Simulation summary

LaCo₂B₂C (I4/mmm, no. 139) / r2SCAN meta-GGA / volume 11.7 A^3/atom
Y₂RuAuC (P4/mmm, no. 123) / r2SCAN meta-GGA / distance between the nearest ruthenium and carbon atoms 1.93 Å / distance between the nearest yttrium and carbon atoms 2.49 Å / distance between the nearest yttrium and gold atoms 3.15 Å